rev-vdW-DF2 gives ordered GeSb2Se0.5Te3.5 (space group No. 6) ([010], [001] shear strain component = +3.38%) an E(ε) − E(0) of 2.446 meV atom⁻¹ and a shear stress τ of 0.736 GPa.

SevenNet-l3i5 (machine-learned potential) gives Ag2AsOF5 (space group No. 44) (biaxially strained by +2% in the (001) plane) an E(ε) − E(0) of 2.845 meV atom⁻¹ and a ⟨σ∥⟩ (tension positive) of 1.214 GPa.

DFT (r2SCAN) predicts that Cd2SSe (space group R-3m) (+4.5% shear strain between [1-100] and [11-20]) has an E(ε) − E(0) of 4.929 meV atom⁻¹ and a shear stress τ of 1.603 GPa.

hybrid DFT (HSE06) gives Au2V (space group No. 63) (biaxially strained by +1.2% in the (010) plane) (remark: doubtful) an E(ε) − E(0) of 3.427 meV atom⁻¹ and a ⟨σ∥⟩ (tension positive) of 2.559 GPa.

DFT (PBEsol) predicts that anti-ReO3 Cu3N (biaxially strained by -0.8% in the (110) plane) has an E(ε) − E(0) of 0.985 meV atom⁻¹ and a ⟨σ∥⟩ (tension positive) of -1.492 GPa.

DFT (r2SCAN) predicts that UBi2O6 (space group P-3m1) (+2% biaxial strain in the (0001) plane) has an E(ε) − E(0) of 8.378 meV atom⁻¹ and a ⟨σ∥⟩ (tension positive) of 4.706 GPa.

PET-OMat-S (machine-learned potential) gives monoclinic AlNbO4 (space group C2/m) (-1.6% uniaxial strain along [010]) an E(ε) − E(0) of 2.652 meV atom⁻¹ and an applied uniaxial stress (σ > 0 for tension) of -4.193 GPa.

PET-OMat-S (machine-learned potential) predicts that Cu4Al (space group P213) (+3% biaxial strain in the (001) plane) has an E(ε) − E(0) of 9.504 meV atom⁻¹ and a ⟨σ∥⟩ (tension positive) of 4.010 GPa.

SCAN+rVV10 predicts that ZrTa2SnSe8 (space group P2/m) (+1% uniaxial strain along [010]) (remark: doubtful: the cells may differ in a second way, such as a distortion that only some of them made, so their differences needn't come from the stated change) has an E(ε) − E(0) of -0.257 meV atom⁻¹ and an applied uniaxial stress (σ > 0 for tension) of 0.222 GPa.

PET-OMat-S (machine-learned potential) predicts that LuBiC3N6 (space group R3) (-1% biaxial strain in the (0001) plane) has an E(ε) − E(0) of 0.780 meV atom⁻¹ and a ⟨σ∥⟩ (tension positive) of -0.766 GPa.

r2SCAN+D3(BJ) predicts that Bi2Se2Te (space group R3m) (+2% biaxial strain in the (0001) plane) has an E(ε) − E(0) of 5.994 meV atom⁻¹ and a ⟨σ∥⟩ (tension positive) of 1.540 GPa.

PET-OMat-S (machine-learned potential) gives Cu4AgDy (space group No. 216) (biaxially strained by +2% in the (111) plane, cell otherwise fixed) an E(ε) − E(0) of 7.841 meV atom⁻¹ and a ⟨σ∥⟩ (tension positive) of 3.965 GPa.

SevenNet-0 (machine-learned potential) gives MgCd3SSe3 (space group P3m1) (-3% biaxial strain in the (0001) plane) an E(ε) − E(0) of 12.64 meV atom⁻¹ and a ⟨σ∥⟩ (tension positive) of -2.355 GPa.

PET-OMat-S (machine-learned potential) predicts that Co2Cu5Ni5 (space group C2/m) (+1.5% biaxial strain in the (001) plane) has an E(ε) − E(0) of 2.767 meV atom⁻¹ and a ⟨σ∥⟩ (tension positive) of 2.529 GPa.

PET-MAD-S 1.6 (machine-learned potential) gives C54 TiGe2 (uniaxial strain ∥ [010]: +3%, transverse dimensions constant) an E(ε) − E(0) of 7.287 meV atom⁻¹ and an applied uniaxial stress (σ > 0 for tension) of 4.669 GPa.

r2SCAN+D3(BJ) predicts that PbCa2Cl6 (space group No. 162) (biaxially strained by -0.75% in the (0001) plane) has an E(ε) − E(0) of 0.662 meV atom⁻¹ and a ⟨σ∥⟩ (tension positive) of -0.391 GPa.